First-principles data

| Crystal | Space group | Case | Method | Remark | Result |
|---|---|---|---|---|---|
| PdAuSiSb | P3m1 | - | r2SCAN meta-GGA | without LO-TO splitting | top optical phonon 201 cm⁻¹ |
| rutile zinc(II) fluoride | P4₂/mnm | +3% equibiaxial strain in (001) | PET-OMAD-S (machine-learned potential) | - | energy relative to the unstrained cell 7.770 meV/atom; mean in-plane stress, positive in tension 3.413 GPa |